HfCl4 adsorbed on a full inhibitor layer of methanesulfonic acid (bound by MeSO3H + NH2* → CH3SO3* + NH3; 3.4 per nm²) on a-Si3N4 slab terminated by NH2 (4.3 nm⁻²) and NH (4.3 nm⁻²) (1.16 nm² cell) was studied in transition-state theory on HSE06-D3(BJ)//r²SCAN+rVV10 (remark: not checked against measurements; one patch of a glass that a learned potential made; the slab has a lower form; with estimated vibrations), where its Arrhenius activation energy of molecular desorption at 250 °C equals 1.54 eV, its base-10 logarithm of the rate constant for desorption of the intact molecule in s⁻¹ at 150 °C equals -0.6, its base-10 logarithm of the rate constant for desorption of the intact molecule in s⁻¹ at 250 °C equals 2.9 and its base-10 logarithm of the rate constant for desorption of the intact molecule in s⁻¹ at 350 °C equals 5.3.
Tetrakis(dimethylamido)hafnium adsorbed on a full inhibitor layer of aniline (bound by aniline → C6H6N* + ½ H2; 2.0 per nm²), less one molecule per cell, on pristine W(110) (1.48 nm² cell) was studied in transition-state theory on r²SCAN+rVV10 (remark: not checked against measurements; with estimated vibrations), where its Arrhenius activation energy of molecular desorption at 250 °C equals 2.58 eV, its log10 of the frequency factor for molecular desorption in s⁻¹ at 250 °C equals 23.7, its base-10 logarithm of the rate constant for desorption of the intact molecule in s⁻¹ at 150 °C equals -7.1, its base-10 logarithm of the rate constant for desorption of the intact molecule in s⁻¹ at 250 °C equals -1.2 and its base-10 logarithm of the rate constant for desorption of the intact molecule in s⁻¹ at 350 °C equals 2.8.
Within transition-state theory on r²SCAN+rVV10, bis(ethylcyclopentadienyl)ruthenium adsorbed on a full inhibitor layer of acetic acid (bound by AcOH + OH* → C2H3O2* + H2O; 5.6 per nm²), less one molecule per cell, on Cu2O(100) with 5.6 bridging OH per nm² (a model of copper's native oxide) (1.43 nm² cell) (remark: not checked against measurements; with estimated vibrations) is found to have an Arrhenius activation energy of molecular desorption at 250 °C of 0.63 eV, a log10 of the frequency factor for molecular desorption in s⁻¹ at 250 °C of 18.2, a base-10 logarithm of the rate constant for desorption of the intact molecule in s⁻¹ at 150 °C of 10.7 and a base-10 logarithm of the rate constant for desorption of the intact molecule in s⁻¹ at 250 °C of 12.2.
Methoxo(methyl)bis(methylcyclopentadienyl)hafnium adsorbed on amorphous SiO2 film surface with an areal OH density of 4.1/nm² (1.45 nm² cell) was studied in transition-state theory on HSE06-D3(BJ)//r²SCAN+rVV10 (remark: not checked against measurements; one patch of a glass that a learned potential made; the reference surface relaxed to a lower form; the slab has a lower form), where its Arrhenius activation energy of molecular desorption at 250 °C equals 1.61 eV, its base-10 logarithm of the rate constant for desorption of the intact molecule in s⁻¹ at 150 °C equals 0.8, its base-10 logarithm of the rate constant for desorption of the intact molecule in s⁻¹ at 250 °C equals 4.5, its base-10 logarithm of the rate constant for desorption of the intact molecule in s⁻¹ at 350 °C equals 6.9 and its base-10 logarithm of the rate constant for desorption of the intact molecule in s⁻¹ at 450 °C equals 8.7.
Ethanol adsorbed on pristine (100) surface of TiN (1.16 nm² cell) was studied in transition-state theory on rev-vdW-DF2//r²SCAN+rVV10 (remark: not checked against measurements), where its Arrhenius activation energy of molecular desorption at 250 °C equals 0.67 eV, its base-10 logarithm of the rate constant for desorption of the intact molecule in s⁻¹ at 150 °C equals 8.7, its base-10 logarithm of the rate constant for desorption of the intact molecule in s⁻¹ at 250 °C equals 10.2, its base-10 logarithm of the rate constant for desorption of the intact molecule in s⁻¹ at 350 °C equals 11.2 and its base-10 logarithm of the rate constant for desorption of the intact molecule in s⁻¹ at 450 °C equals 11.9.
Tricarbonyl(2,3-dimethylbutadiene)ruthenium adsorbed on a full inhibitor layer of bis(dimethylamino)dimethylsilane (bound by SiMe2(NMe2)2 → SiC6H17N2* + ½ H2; 1.9 per nm²), less one molecule per cell, on pristine Ru(0001) (1.57 nm² cell) was studied in transition-state theory on r²SCAN+rVV10 (remark: not checked against measurements; with estimated vibrations), where its Arrhenius activation energy of molecular desorption at 250 °C equals 3.78 eV, its log10 of the frequency factor for molecular desorption in s⁻¹ at 250 °C equals 19.8, its base-10 logarithm of the rate constant for desorption of the intact molecule in s⁻¹ at 150 °C equals -25.3, its base-10 logarithm of the rate constant for desorption of the intact molecule in s⁻¹ at 250 °C equals -16.7 and its base-10 logarithm of the rate constant for desorption of the intact molecule in s⁻¹ at 350 °C equals -10.8.
MoO2Cl2 adsorbed on a full inhibitor layer of acetylacetone (enol) (bound by Hacac → C5H7O2* + ½ H2; 3.3 per nm²) on pristine Mo(110) (1.54 nm² cell) was studied in transition-state theory on rev-vdW-DF2//r²SCAN+rVV10 (remark: not checked against measurements; the adsorbed precursor is ionized, so this holds only at about one per cell; with estimated vibrations), where its Arrhenius activation energy of molecular desorption at 400 °C equals 0.52 eV, its base-10 logarithm of the rate constant for desorption of the intact molecule in s⁻¹ at 250 °C equals 11.4 and its base-10 logarithm of the rate constant for desorption of the intact molecule in s⁻¹ at 400 °C equals 12.6.
Acetic acid adsorbed on hydroxylated monoclinic ZrO2(-111), with 4.5 bridging OH per nm² (1.33 nm² cell) was studied in transition-state theory on r²SCAN+rVV10 (remark: not checked against measurements; includes a rearrangement of the surface), where its Arrhenius activation energy of molecular desorption at 250 °C equals 1.50 eV, its log10 of the frequency factor for molecular desorption in s⁻¹ at 250 °C equals 17.1, its base-10 logarithm of the rate constant for desorption of the intact molecule in s⁻¹ at 150 °C equals -0.8, its base-10 logarithm of the rate constant for desorption of the intact molecule in s⁻¹ at 250 °C equals 2.6, its base-10 logarithm of the rate constant for desorption of the intact molecule in s⁻¹ at 350 °C equals 4.9 and its base-10 logarithm of the rate constant for desorption of the intact molecule in s⁻¹ at 450 °C equals 6.6.